Simulation summary

MS0 predicts that ordered Hf0.5Zr2.5PAs (Cm) (remark: doubtful: it includes the strain energy of another functional's geometry) has a heat of formation of -0.98 eV/atom. HSE predicts that the monoclinic Pt3Si (110) surface (13.6 Å film) has a near-Fermi-level density of states (DOS, window half-width ≈ 0.2 eV) of 0.354 states/eV per atom. r²SCAN gives the (110) surface of Ru-Co-Ni compound RuCo4Ni3 (Pmm2) (4.1 Å film) a net magnetization of 1.52 μ_B/atom. r²SCAN predicts that a La dopant on a Sr site (La(Sr)) in Sr-Pt compound Sr3Pt (P312) (1 in 18) has a near-Fermi-level density of states (DOS, window half-width ≈ 0.4 eV) of 0.657 states/eV per atom. BLYP gives the (100) surface of Sr-Ca-Ga compound SrCa2Ga2 (P4/mbm) (12.3 Å film) a work function φ of 1.20 eV. r²SCAN predicts that ZrVN2 (zirconium vanadium nitride) (P4/mmm) has a near-Fermi-level density of states (DOS, window half-width ≈ 0.4 eV) of 0.433 states/eV per atom, a degree of spin polarisation around E_F of 54.12 % and a highest spin moment of any atom of 1.913 Bohr magnetons. GGA-PBEsol gives rock-salt HfN (Fm-3m) a unit-cell edge length a of 4.502 angstrom. Experiment gives it a = 4.54 Å (rock-salt). GGA-PBEsol predicts that Si substituting for Al (site 1 of 3) in La2PdCu3Al4 (P-4m2) (1 in 16) has a substitution energy E_sub of -0.40 eV. GGA-PBEsol gives a P dopant on a S site (P(S)) (site 2 of 3) in LaS2 (lanthanum disulfide) (Pnma) (1 in 32) (remark: doubtful: the cell isn't fully relaxed) a total spin moment per cell of 0.196 Bohr magnetons and a highest spin moment of any atom of 0.057 Bohr magnetons. DFT-LDA predicts that a Pb dopant on an Al site (Pb(Al)) in Y-Zn-Al compound Y3Zn9Al2 (C2/m) (1 in 4) (remark: doubtful: it includes the strain energy of another functional's geometry) has a substitution energy E_sub of 0.86 eV. r²SCAN predicts that a (101)-oriented slab of Mg-Sc-Ag compound MgSc4Ag (about 13 Å thick, with Zr for the outermost Sc) has a work function φ of 3.42 eV. BEEF-vdW gives the neutral In vacancy (V(In)) (site 5 of 5) in Ni-Ag-In compound NiAg8In5 (Pm) (28-atom cell) a near-Fermi-level density of states (DOS, window half-width ≈ 0.4 eV) of 0.365 states/eV per atom.